According to LDA, GaAlPN (space group Pmm2) has a lowest optical phonon at the zone centre (negative if imaginary) of 153.0 cm⁻¹.
According to CHGNet 0.3.0 (machine-learned potential), indium monophosphide (space group Pa-3) has a lowest optical phonon at the zone centre (negative if imaginary) of -30.30 cm⁻¹.
At the GFN1-xTB (tight binding) level, In4PAs2Sb (space group Pmm2) shows a lowest optical phonon at the zone centre (negative if imaginary) of -29.49 cm⁻¹.
At the PBEsol level, Sr2PbTiO6 (space group P4/mmm) shows a lowest optical phonon at the zone centre (negative if imaginary) of -274.2 cm⁻¹.
According to PET-OMAD-S (machine-learned potential), NaInSTe (space group Pmm2) has a lowest optical phonon at the zone centre (negative if imaginary) of -56.27 cm⁻¹.
According to PBE, CaAl2Si2 (space group P-3m1) has a lowest optical phonon at the zone centre (negative if imaginary) of 118.4 cm⁻¹.
At the GFN1-xTB (tight binding) level, Ga6AsN5 (space group P31m) shows a lowest optical phonon at the zone centre (negative if imaginary) of 84.32 cm⁻¹.
At the PBE+D3(BJ) level, 4H-gallium monoselenide (-2.4% biaxial strain in the (0001) plane) shows a lowest optical phonon at the zone centre (negative if imaginary) of 12.80 cm⁻¹, a mean electronic relative permittivity of 7.795 and a long-wavelength refractive index (mean over directions) of 2.792. When unstrained GaSe (phase not stated) is measured, the electronic permittivity is 7.443 (high frequency) and the refractive index is 3 (at 514 nm, coarsely rounded value).
At the MACE-MPA-0+D3(BJ) (machine-learned potential) level, Ba2SnPbO6 (space group Fm-3m) shows a lowest optical phonon at the zone centre (negative if imaginary) of -108.7 cm⁻¹.
At the PET-MAD-S 1.6 (machine-learned potential) level, HfTiIr2Si4 (space group Pm) shows a lowest optical phonon at the zone centre (negative if imaginary) of 56.40 cm⁻¹.
According to GFN1-xTB (tight binding), hcp elemental ruthenium (-3.6% biaxial strain in the (11-20) plane, other dimensions held) has a lowest optical phonon at the zone centre (negative if imaginary) of 189.9 cm⁻¹.
According to PET-OMAD-S (machine-learned potential), an isolated sheet of TiSeTe (on the lattice of MoSeTe) has a lowest optical phonon at the zone centre (negative if imaginary) of 65.21 cm⁻¹.
According to SevenNet-0 (machine-learned potential), Nb2CTi (space group R-3m) has a lowest optical phonon at the zone centre (negative if imaginary) of 76.43 cm⁻¹.
At the MACE-MPA-0 (machine-learned potential) level, Ti3Nb2C2N3 (space group Imm2) shows a lowest optical phonon at the zone centre (negative if imaginary) of 113.2 cm⁻¹.
According to PET-MAD-S 1.6 (machine-learned potential), Hf4ZrCN4 (space group R3m) has a lowest optical phonon at the zone centre (negative if imaginary) of 75.04 cm⁻¹.
At the PBEsol level, In2NP (space group Pmc21) (+2% uniaxial strain along [100], other dimensions held) shows a lowest optical phonon at the zone centre (negative if imaginary) of 59.64 cm⁻¹.
At the PET-MAD-S 1.6 (machine-learned potential) level, CdI2-type rhodium ditelluride (-1.2% biaxial strain in the (0001) plane) shows a lowest optical phonon at the zone centre (negative if imaginary) of 107.7 cm⁻¹.
At the PBE level, rhombohedral BaTiO3 (space group R3m) (-2% uniaxial strain along [0001]) shows a lowest optical phonon at the zone centre (negative if imaginary) of 157.4 cm⁻¹, a mean electronic relative permittivity of 5.701, a long-wavelength refractive index (mean over directions) of 2.388 and a birefringence (extraordinary less ordinary index) of -0.140. Experiment gives BaTiO3 (phase not stated) a size of the birefringence of 0.061 (single crystal, at 546 nm, melt-grown, ferroelectric phase). Experiment gives unstrained BaTiO3 (P4mm) an electronic permittivity of 5.8 (square of refractive index) and a refractive index of 2.39 (single crystal, wavelength not explicitly stated).
According to MACE-MPA-0 (machine-learned potential), In3P2Sb (space group I-4m2) (on the lattice of In3As2Sb) has a lowest optical phonon at the zone centre (negative if imaginary) of 55.81 cm⁻¹.
At the PBE+D3(BJ) level, trigonal tellurium (space group P3121) (-0.75% biaxial strain in the (11-20) plane) shows a lowest optical phonon at the zone centre (negative if imaginary) of 80.68 cm⁻¹.
At the PET-OMat-S (machine-learned potential) level, YSc3GaN5 (space group Cm) shows a lowest optical phonon at the zone centre (negative if imaginary) of 72.40 cm⁻¹.
At the PBE+D3(BJ) level, ordered AlSe0.625S0.375 (space group P3m1) (on the lattice of Ga8Se5S3) shows a lowest optical phonon at the zone centre (negative if imaginary) of 18.35 cm⁻¹.
According to MACE-MPA-0+D3(BJ) (machine-learned potential), Mg2SnTe3 (space group Immm) has a lowest optical phonon at the zone centre (negative if imaginary) of 54.18 cm⁻¹.
According to r2SCAN, Al3PAs2 (space group Imm2) has a lowest optical phonon at the zone centre (negative if imaginary) of 104.1 cm⁻¹.